DFT results

compound & case & functional & remark & result \\
\hline
inward diffusion of Cl at the Co/Si-terminated CoSi(100) surface & 1.3 Cl atoms/nm², from its most stable site on the surface to that 2.15 to 4.3 Å deep & RPBE on rescaled rev-vdW-DF2 geometries & not checked against measurements; a lower route may have been missed; the saddle leads to a state with a displaced host atom & overall activation barrier E_a (not ZPE-corrected) 9.72 eV \\
inward diffusion of H at the Ru(10-10) surface & the most weakly bound atom of an adsorbed layer of 10.1 H atoms/nm² (7 per cell), with the others left on the surface, from its most stable site up to 2.15 Å deep to that 2.15 to 4.3 Å deep & RPBE on rescaled rev-vdW-DF2 geometries & not checked against measurements; the saddle leads to a state with another adatom moved & overall activation barrier E_a (not ZPE-corrected) 0.63 eV \\
bulkward diffusion of O at ε-TaN(10-11) (N termination) & the most weakly bound atom of an adsorbed layer of 9.5 O atoms/nm² (8 per cell), with the others left on the surface, from its most stable site up to 2.15 Å deep to that 2.15 to 4.3 Å deep & r2SCAN+rVV10 on rescaled rev-vdW-DF2 geometries & not checked against measurements; the layer reconstructs the surface, and other reconstructions may be lower; a whole plane shifted sideways, so it may depend on the slab's size; the saddle leads to a state with a displaced host atom & overall activation barrier E_a (not ZPE-corrected) 2.49 eV \\
B diffusion into the W(110) surface & 1.8 B atoms/nm², from its most stable site up to 2.15 Å deep to that 2.15 to 4.3 Å deep & r2SCAN+rVV10 on rescaled rev-vdW-DF2 geometries & not checked against measurements & overall activation barrier E_a (not ZPE-corrected) 2.84 eV \\
β-Si3N4(0001) with 6.0 Si-H and 6.0 NH per nm² & etch step (*N)2(*NH)SiH + HF(g) + HF(g) → (*N)(*NH)SiHF + *NH + HF(g) (HF breaking the Si-N back bond (to *N), with a second HF as the proton's relay), 1.50 nm² cell & r2SCAN+rVV10 & this method missed its lab check on barriers; a better way to the gas may need less & max(E_later − E_earlier) over all pairs of states on the reaction pathway, desorption included 0.96 eV \\
S out-diffusion at Si-terminated ZrSi2(021) & axes c < a < b, 1.6 S atoms/nm², from its most stable site up to 2.58 Å deep to that on the surface & BEEF-vdW on rescaled rev-vdW-DF2 geometries & not checked against measurements; metastable, as a structure with a displaced host atom lies over 1 eV lower & overall activation barrier E_a (not ZPE-corrected) 0.24 eV \\
a-Al2O3 surface at a coverage of 7.2 F nm⁻² & etch step *AlF2 + *O + HF(g) + HF(g) → *AlF2-F + *O-H + HF(g) (HF splitting its H-F bond over AlF2 and O, with a second HF as the proton's relay), at a site with one Al that starts bonded to F at 1.65, F at 1.72, O at 1.79 and O at 1.82 Å, 1.11 nm² cell & r2SCAN+rVV10 & not checked against measurements; a better way to the gas may need less; a higher saddle may lie on the way; a lower path may exist; one patch of a glass that a learned potential made; one site of one small amorphous model; the barrier may be largely the molecule's release from another site; the surface is metastable, as it has a lower form & max(E_later − E_earlier) over all pairs of states on the reaction pathway, desorption included 1.43 eV \\
C out-diffusion at the Mo(111) surface & 1.9 C atoms/nm², from its most stable site 2.15 to 4.3 Å deep to that up to 2.15 Å deep & RPBE on rescaled rev-vdW-DF2 geometries & the same calculation in rev-vdW-DF2 missed its lab check & overall activation barrier E_a (not ZPE-corrected) 1.60 eV \\